Compound  Space group  System  Theory  Remark  Result  observed
Hf3Ti3CoSb2  P-62m, No. 189  -  LDA  -  ΔHf -0.49 eV per atom  -
CdGeP2 chalcopyrite  -  -  mBJ  -  theoretical widest DOS gap near the Fermi level EF 1.753 eV; theoretical E_LUMO − E_HOMO 1.753 eV  band gap = 1.8 eV (chalcopyrite, 298 K)
MoRh2Zn (110) surface  P4/mmm, No. 123  3.9 Å thick film  HSEsol  doubtful: the k-mesh, or the interpolation on it, may be too coarse  E_vac − EF 4.76 eV  -
AcFBrI  R3m, No. 160  sheet, 1-layer slab  HSE06+D3(BJ)  doubtful  E_vac − E_CBM 2.68 eV  -